Simulation summary

Calculations on interstitial B at the Σ5 (310)[001] symmetric tilt grain boundary in bcc Mo (one B atom per 0.31 nm² of boundary, pulled along its normal at 0 K with the lateral lattice held, 52-site bicrystal 5.2 Å across at its narrowest with boundaries 13 Å apart, strain counted from the clean bicrystal's length, tension positive) with PBEsol (remark: not fully relaxed) yield a σ$_{n}$ at ε = 16.5% of 22.6 GPa and a σ$_{n}$ at ε = 18% of 21.8 GPa.

With r2SCAN on rescaled PBEsol geometries, we obtain for Co in P6$_{3}$/mmc (remark: not checked against measurements) a bulk Sharvin conductance per unit area in the [1-210] direction at room temperature of 1.06 ×10¹⁵ S/m².

With HSE06, we obtain for the C interstitial at SiO$_{2}$/4H-SiC interfaces on the two polar faces (2.2 Å into amorphous SiO$_{2}$ from interface 2 (C face, (000-1), of 4H-SiC), bonded to 2 O + 1 Si at charge +2 and to 1 O + 2 Si at charge -2) (remark: one site in one model; a metastable level; includes a wider rearrangement of the stack; this method missed its lab check) an E$_{t}$ − E$_{v}$ (+2/+1), 4H-SiC of 0.77 eV, an ε(+2/+1) relative to the conduction band minimum of 4H-SiC, measured downward of 2.36 eV, a trap energy E$_{T}$ − E$_{V}$ for the +2/+1 transition, with respect to the a-SiO$_{2}$ valence band of 3.04 eV, a conduction band minimum of amorphous SiO$_{2}$ minus the (+2/+1) charge transition level of 4.43 eV, an E$_{t}$ − E$_{v}$ (+1/0), 4H-SiC of 0.69 eV and an ε(+1/0) relative to the conduction band minimum of 4H-SiC, measured downward of 2.45 eV.

Calculations on yttrium-site copper in cubic Y$_{2}$O$_{3}$ in Ia-3 (lowest-energy configuration for each charge state) with r2SCAN (remark: not checked against measurements) yield a relaxation volume for q = -1, E$_{F}$ at the VBM of -3.0 Å3 and a relaxation volume for q = -1, E$_{F}$ at the CBM of -7.4 Å3.

Calculations on the process IrCl2(NH2)(g) + e⁻ → IrCl(NH2)(g) + Cl⁺(g) + 2e⁻ with ωB97M-V//ωB97X-D3(BJ) (remark: not checked against measurements; includes a large, rough spin-orbit shift; a ground state's spin is unsure) yield an E$_{th}$ (thermochemical, 0 K) of 16.07 eV.

Calculations on a random atom in amorphous indium-zinc oxide (5:1 In:Zn) (defect-free) with LAK ΔSCF on r2SCAN geometries (remark: not checked against measurements; a learned potential made the glass) yield an E$_{b}$(Zn 2p, lowest of 4 sites) − E$_{b}$(Zn 2p, defect-free film mean) of -0.31 eV, a ΔBE(Zn 2p) relative to the Zn mean in the defect-free film (max of 4 sites) of 0.22 eV and a Zn 2p binding energy shift scatter (1σ, 4 sites) of 0.24 eV.

Calculations on V_O near an interface of HfO$_{2}$/SiO$_{2}$/Si(001) (0.3 Å into the Si from interface 1, the upper (001) face of Si against SiO2, total charge 0, reaction: among the atoms of Si-Si + HCl, a step that breaks Si-Si, Hf-Cl and O-H and forms Si-H, Si-Cl and Si-H) with RPBE (remark: one path at one site in one model; a more direct path may be much lower; an end point may not be fully relaxed; more than one step, with one saddle converged; not checked against measurements) yield a forward energy barrier of 1.77 eV.

With CCSD(T)//ωB97X-D3(BJ), we obtain for gaseous SnH2(NMe3) (name: dihydrido(trimethylamine)tin) (remark: not checked against measurements) a vertical ionization potential of 7.51 eV, an adiabatic ionization energy (AIE) of 7.03 eV, an adiabatic EA with the anion optimized to a complex of weakly interacting fragments of 0.27 eV and an anion vertical detachment energy (anion consists of loosely bound fragments) of 1.32 eV.

With r2SCAN, we obtain for a-In-Zn-O (In:Zn = 1:5) containing an H_i defect (150-atom supercell, sample 1, E$_{F}$ at the CBM, referenced to ½H$_{2}$) (remark: a learned potential made the glass; not checked against measurements; the trap may ionise in a larger cell) a formation energy of a hydroxyl with two nearby trapped electrons at the most stable site in charge state -1 of 0.42 eV.

Calculations on an O atom (bonded to 1 In, 1 Ga and 1 Zn at 1.82 to 2.09 Å) in amorphous In-Ga-Zn-O (In:Ga:Zn = 1:2:1) (quenched sample no. 3, free of defects) with r2SCAN with semicore states (remark: such values missed their lab check; a learned potential made the glass) yield a nuclear quadrupole coupling constant C_Q of ¹⁷O of 5.92 MHz.

With r2SCAN on r2SCAN+rVV10 geometries, we obtain for the reaction Si-H + H2S → Si-SH + H2 of one molecule with one Si-H bond in hydrogenated amorphous SiCN with 39 atomic percent hydrogen (simulated as Si$_{36}$N$_{22}$C$_{28}$H$_{54}$) (via the lowest-energy TS located among the bonds studied) (remark: barely checked against measurements; the glass is a bond-switching model; probably about 0.2 eV too low, to judge by coupled cluster on molecules) a barrier height from the molecule's lowest-energy configuration adjacent to the bond of 1.81 eV.

With HSE06 on r2SCAN+rVV10 geometries, we obtain for polar o-HfO$_{2}$ co-doped on the cation sublattice with Sc (12.5%) and Ta (12.5%) (zero stress, single Hf$_{24}$Sc$_{4}$Ta$_{4}$O$_{64}$ SQS, lowest-energy unconstrained switching path found, 32 f.u. reversed) (remark: not checked against measurements) a ΔE$_{sw}$ (switching barrier) of 63.0 meV per formula unit.